Compound, Space group, Functional, Average DOS within approximately ±0.4 eV of the Fermi level [states/eV per atom]
AuNi4Sc, F-43m, r2SCAN, 1.007